{"formula": "magnesium tin oxide (MgSnO2)", "sg": "P21/m", "case": "(010) facet, film thickness 5.3 Å", "xc": "PBEsol", "mean NN distance [angstrom]": 2.014, "slab thickness between the outermost nuclei [angstrom]": 3.645, "smallest interatomic separation [angstrom]": 1.967}
{"formula": "rubidium sodium titanium oxide (RbNaTiO3)", "sg": "C2/c", "xc": "PBEsol", "static relative permittivity": 11}
{"formula": "VFeCoAl intermetallic", "sg": "F-43m", "xc": "PBE", "computed electronic band gap [eV]": 0.0}
{"formula": "potassium copper hydride (KCuH3)", "sg": "I4/mcm", "xc": "r²SCAN", "lattice parameter a [angstrom]": 5.804, "unit-cell edge length c [angstrom]": 6.930}
{"formula": "cadmium iron oxide (CdFeO2)", "sg": "I4122", "xc": "LDA", "remark": "doubtful: it includes the strain energy of another functional's geometry", "enthalpy of mixing ΔH_mix from the P42/mmc end members FeO and CdO [meV per atom]": -26.81}
{"formula": "AlIn7Ga4Te2Se10", "case": "2D slab", "xc": "HSE06", "remark": "doubtful: it includes the strain energy of another functional's geometry", "enthalpy of mixing from the two-dimensional end members In4Ga2TeSe5 and Al4Ga2TeSe5 of the same structure type [meV per atom]": -0.243}
{"formula": "ordered Mg0.75Zn0.25O", "sg": "Pm-3m", "xc": "PW91", "formation energy from the elements [eV/atom]": -2.4}
{"formula": "PdSn intermetallic", "sg": "Pnma", "case": "(001) facet, film thickness 6.3 Å", "xc": "PBE", "work function φ [eV]": 4.2}
{"formula": "strontium titanium tin oxide (Sr2TiSnO6)", "sg": "P4/mbm", "case": "(100) facet, film thickness 11.3 Å", "xc": "optB88-vdW", "remark": "doubtful: it includes the strain energy of another functional's geometry", "surface formation energy [J/m^2]": 1.3}
{"formula": "Zn3S2Se", "sg": "P3m1", "case": "indium on the zinc site (In_Zn) (site 6 of 6), substitution level 1/18", "xc": "r²SCAN", "ΔE_sub [eV]": 2.0}
{"formula": "FeTeSe", "sg": "Pmn21", "case": "neutral Fe vacancy, 24-atom cell", "xc": "PBE", "remark": "doubtful: the moment doesn't fit the electron count, so bands are partly filled on this k-mesh", "total spin moment per cell [μ_B]": 1.365, "maximum spin magnetic moment on a single atom [μ_B]": 0.325}
{"formula": "geikielite (MgTiO3)", "sg": "R-3", "case": "Sb substituting for Ti, 1 in 8", "xc": "PBE", "lattice parameter a [angstrom]": 5.140, "unit-cell edge length c [angstrom]": 14.03, "average of the 3 shortest interatomic distances from the doping site [angstrom]": 2.054, "ΔV/V (per-atom volumes) [%]": 2.034}